Computed values

| formula | case | method | shortest nonbonded distance from adsorbate C to surface S [Å] |
|---|---|---|---|
| acetylacetone (enol) adsorbed on a free monolayer of MoS2, with one top S in 16 missing | coverage 0.72 per nm², intact | r2SCAN+rVV10 | 3.38 |